Task: estimate the EAM (force field) result for Ag3Al (space group Pm-3m).
Answer: Hill shear modulus 30.54 GPa, VRH Young's modulus 82.83 GPa, ΔE_mix vs. Fm-3m Ag and Fm-3m Al -25.02 meV/atom, polycrystalline Poisson's ratio ν (Hill average) 0.356, vL (polycrystal) 3.979 km s⁻¹ and transverse acoustic velocity vT in polycrystalline form 1.881 km s⁻¹

Q: What does r²SCAN give for a neutral P vacancy in Al4PAs3 (space group Pmm2) (32-atom host supercell)?
A: The total spin magnetic moment of the cell is 1 μ_B and the largest atomic spin magnetic moment is 0.095 μ_B.

Q: What does PBE0@PBE give for a nanosheet of Cd2I3Cl?
A: The CBM depth below vacuum is 3.4 eV.

Q: What does GGA-PBEsol give for AuCoTi2Ge2 (100) (space group Pmn21) (3.8 Å thick film) (remark: doubtful: the gap is so narrow that the bands may be crossed or inverted)?
A: The calculated Eg is 0.1 eV.

Task: estimate the HSEsol result for a sheet of FePS3.
Answer: ionization potential (IP) 6.5 eV

Q: What does LDA give for a neutral N self-interstitial in Ta6CN2 (space group P312) (27-atom host supercell)?
A: The maximum change in position of a host atom is 0.091 Å.

Q: What does PET-OMat-S (machine-learned potential) give for a neutral C self-interstitial in TaSiC2 (space group P63mc) (32-atom cell, μi = μi(pure element))?
A: The formation enthalpy is 1.9 eV.

Task: estimate the HSE03 result for AlLiS2 (11-20) (space group P3m1) (7.5 Å thick film).
Answer: calculated direct gap Eg,dir 3.582 eV

Q: What does PBE+D3 give for a neutral Cd vacancy in CdSiAs2 (space group R3m) (28-atom cell, μi = μi(pure element))?
A: The formation enthalpy is 0.5 eV.

Task: estimate the HSE06@PBE result for GeSnO4 (010) (space group Cmmm) (13.1 Å thick film).
Answer: calculated Eg 2.5 eV

Q: What does GGA-PBE give for Ti2PBr (11-20) (space group P-6m2) (8.4 Å thick film)?
A: The average distance from each atom to its closest neighbor is 2.479 Å, the slab thickness between the outermost nuclei is 7.592 Å and the minimum interatomic distance is 2.385 Å.

Task: estimate the GFN1-xTB (tight binding) result for Sn5Ge3Si2 (space group R3m).
Answer: K0 53 GPa

Q: What does LDA give for AlCoPt (space group I4mm)?
A: The net magnetization is 0.0 μ_B/atom.

Q: What does GGA-PBEsol give for Cd2HgSeTe2 (space group P3m1)?
A: The Hill shear modulus is 14.21 GPa, the VRH Young's modulus is 38.54 GPa, the elastic stiffness constant C11 is 67.89 GPa, the elastic stiffness constant C12 is 35.41 GPa and the elastic stiffness constant C13 is 30.72 GPa.

Task: estimate the GGA-PBE result for the (101) surface of KInTe2 (space group I4/mcm) (8.5 Å film).
Answer: CBM depth below vacuum 3.4 eV

Q: What does r²SCAN give for CaFCl (11-20) (space group P63/mmc) (3.9 Å thick film)?
A: The average distance from each atom to its closest neighbor is 2.375 Å, the slab thickness between the outermost nuclei is 2.482 Å and the minimum interatomic distance is 2.130 Å.